Calculated properties

w-BN in P63mc was studied in PBEsol0, where its theoretical electronic band gap equals 7.22 eV. Experimentally, BN (phase not stated) has a band gap of 5.9 eV (298 K).